DFT results

* HfO2, O knock-on, monoclinic baddeleyite, a < b < c, β = 99°, bonded to 3 Hf, 192-atom supercell at 0 K, recoil along [1 -0.98 0.34], 17° from pointing at a bonded neighbour, impact parameter 0.6 Å to the Hf atom 2.0 Å ahead, single trajectory at 42.8 eV recoil energy: r2SCAN molecular dynamics final N_vac(Hf) 0.00, final N_vac(O) 1, residual misplaced atom count (interstitial, shifted or anti-site) 2, number of same-species replacements 0.00, final displacement of the primary knock-on atom 5.3 Å